{"compound": "orthorhombic TlSO3F", "space_group": "No. 62", "method": "HSE", "calculated band gap [eV]": 6.15}
{"compound": "Cr4ZnGaC2", "space_group": "P-6m2", "method": "r²SCAN", "calculated band gap [eV]": 0.00}